Simulation summary

We ran rev-vdW-DF2 on ScWN3 in Pmc21 (remark: doubtful: it includes the strain energy of another functional's geometry) and found that its formation energy is -1.0 eV/atom. When monoclinic Ta4GeSn3 in Cm is calculated with r²SCAN, the formation energy is 0.2 eV/atom. When orthorhombic Sr2ZnSbBi in Cmc21 is calculated with r²SCAN, the formation energy is -0.9 eV/atom. We ran r²SCAN on TaTiSi4 in Amm2 and found that its formation energy is -0.4 eV/atom. We ran PET-OMat-S (machine-learned potential) on TaRuNiCu in Pmmm and found that its formation energy is -0.2 eV/atom. We ran GGA-PBEsol on rhombohedral LiLaNCl in R3m and found that its formation energy is -1.6 eV/atom. We ran GGA-PBEsol on hexagonal Fr3TeS in P-6 and found that its formation energy is -0.9 eV/atom. When Cu2ZnAsS4 in I-42m is calculated with PET-OMAD-S (machine-learned potential), the formation energy is -0.3 eV/atom. We ran HSE on Heusler HfPd2Sn in Fm-3m and found that its formation energy is -0.9 eV/atom. Experiment gives SrN6 (Fddd) a formation enthalpy of 8.8 kJ/mol (298 K). We ran LDA on SrN6 in Fddd (remark: doubtful: it includes the strain energy of another functional's geometry) and found that its formation energy is -0.5 eV/atom. When orthorhombic Ag2HgPbS2Se2 in Fmm2 is calculated with PET-OMat-S (machine-learned potential), the formation energy is -0.1 eV/atom. When LiCaBr3 in R3c is calculated with SevenNet-0 (machine-learned potential), the formation energy is -1.9 eV/atom.